| formula | space group | system | theory | remark | result |
|---|---|---|---|---|---|
| Mg2Hg3Zn2SbTe6 | P1 | middle pair | HSE06 | doubtful: it includes the strain energy of another functional's geometry | pair binding energy (negative = bound) 0.131 eV |
| PtNi2 | - | (001) film, about 11 Å thick | PBEsol | - | net magnetic moment μ 0.61 μB/atom |
| hexagonal intermetallic BaAu$_{2}$Sn | P6$_{3}$/mmc | $\mathrm{Ge_{Sn}}$, 1 of 8 replaced | r2SCAN+SOC | doubtful: it includes the strain energy of another functional's geometry | energy of substitution 0.45 eV |
| Mg4CuGa | C2/c | neutral Cu-on-Ga antisite, 24-atom cell, from the pure elements | r2SCAN+SOC | doubtful: it includes the strain energy of another functional's geometry | formation energy 0.46 eV |